Crystal; Symmetry; System; Method; Remark; Specific surface energy [J/m²]
intermetallic Sr4RhAg2; C2/m; (110) surface plane, 4.4 Å film; PBEsol; -; 0.62
Al3B2As5; Imm2; (100) surface plane, 7.4 Å film; r2SCAN+D3(BJ)+SOC; doubtful: it includes the strain energy of another functional's geometry; 0.96
magnesium nickel silicide MgNiSi; Pnma; (010) surface plane, 7.9 Å film; HSE06; doubtful: it includes the strain energy of another functional's geometry; 1.49
intermetallic Co3NiCu3; I4mm; (100) surface plane, 6.2 Å film; PBEsol; -; 2.45
monoclinic gadolinium niobate; -; (110) surface plane, 14.4 Å film; PBEsol; -; 1.08
niobium oxide arsenate; P4/n; (100) surface plane, 9.9 Å film; r2SCAN+D3(BJ)-ATM+SOC; doubtful: it includes the strain energy of another functional's geometry; 1.33
bismuth gallium oxide BiGaO3; Pnma; (100) surface plane, 8.4 Å film; PBEsol; -; 0.80
intermetallic Sr3Cu2Ga7; C2/m; (100) surface plane, 9.1 Å film; PET-OMAD-S (machine-learned potential); -; 0.77